{"compound": "cubic Na8O3Se", "space_group": "Pm-3m", "method": "LDA", "volume per atom [Å^3/atom]": 16.0}
{"compound": "B5N2SbPAs", "space_group": "Cm", "method": "HSE06", "theoretical bandgap [eV]": 0.00}
{"compound": "RuGa2", "space_group": "Fddd", "system": "at 1.5 GPa", "method": "PET-OMat-S (machine-learned potential)", "volume per atom [Å^3/atom]": 14.3}
{"compound": "tetragonal Cd3Mg2S6Zn", "space_group": "P-4m2", "method": "HSE06", "theoretical smallest valence-to-conduction band gap at the same k-point [eV]": 2.927}
{"compound": "tetragonal MoN4Zn3", "space_group": "I-42m", "method": "PBEsol", "remark": "doubtful", "effective mass of electrons [mₑ]": 0.61}
{"compound": "tetragonal NbNiRu2", "space_group": "P4/mmm", "method": "HSE06", "volume per atom [Å^3/atom]": 13.5}
{"compound": "rhombohedral GaIn2N5Y2", "space_group": "R-3m", "system": "ε_biax = -2.25% in the (10-10) plane, all other strains zero", "method": "HSE06", "lowest optical phonon frequency at Γ (imaginary shown as negative) [cm-1]": 69.42}
{"compound": "tetragonal Ag3Te2", "space_group": "P4mm", "method": "optB88-vdW", "density of states within about 0.2 eV of the Fermi energy [states/eV per atom]": 0.538}
{"compound": "rhombohedral IrLa6O12", "space_group": "R-3", "system": "ε_[0001] = +2.4%, uniaxial", "method": "r2SCAN", "largest on-site spin moment [Bohr magnetons]": 1.401, "strain energy [meV per atom]": 4.182, "axial stress under uniaxial loading (tensile positive) [GPa]": 3.364}
{"compound": "rhombohedral Ag4As2Ba", "space_group": "R-3m", "method": "PBEsol", "remark": "without LO-TO splitting", "highest optical phonon frequency at Γ [cm-1]": 163}
{"compound": "ScMnNiPt", "space_group": "F-43m", "system": "on the lattice of ScMnRhPt", "method": "PBEsol+DMFT", "theoretical bandgap [eV]": 0.00}
{"compound": "tetragonal AuBa2O4", "space_group": "I4/mmm", "method": "WC", "volume per atom [Å^3/atom]": 16.2}